r2SCAN, with independent particles predicts that the Sc-Hf-Ru-Ir compound ScHfRuIr [No. 216] has a film's extinction coefficient k at 365 nm of 1.97 and a film's refractive index n at 365 nm of 3.40.
r2SCAN+rVV10 with the gap of HSE06, with independent particles gives MnAlSi [Fdd2] a film's extinction coefficient k at 365 nm of 2.43 and a film's refractive index n at 365 nm of 4.04.
r2SCAN+U with the gap of HSE06, with independent particles gives lithium copper oxide (LiCuO2) [No. 14] a film's extinction coefficient k at 365 nm of 1.80 and a film's refractive index n at 365 nm of 3.99.
r2SCAN+rVV10 with the gap of HSE06, with independent particles gives lithium silver lead telluride (Li3AgPb2Te4) [No. 156] a film's extinction coefficient k at 365 nm of 3.38 and a film's refractive index n at 365 nm of 3.44.